Calculated properties

formula  space group  system  functional  remark  calculated band gap [eV]
triclinic In<sub>2</sub>AlPSb<sub>2</sub>  P1  -  HSE06 hybrid DFT  -  0.97
rhombohedral copper(I) nitrate (CuNO<sub>3</sub>)  R-3c  -  HSE06 hybrid DFT  -  2.06
tetragonal MgCu<sub>2</sub>SnTe<sub>4</sub>  I-42m  -  optB88-vdW  doubtful: the gap is so narrow that the bands may be crossed or inverted  0.07
WRu2Cu  P4/mmm  -  r2SCAN meta-GGA  -  0.00
Rh2IrSb  I4/mmm  -  PBEsol+DMFT  -  0.00
ZrCr2  Fd-3m  on the lattice of TaCr2  DFT (PBEsol)  -  0.00
cubic Ba<sub>2</sub>RuZnO<sub>6</sub>  Fm-3m  +1% uniaxial strain along [111]  HSE06 hybrid DFT  not the ground state; doubtful: the run may have ended in a false, metastable or unconverged electronic or spin state  0.00
tetragonal YAu<sub>4</sub>CuGa<sub>2</sub>  P4/mmm  -  MS0  -  0.00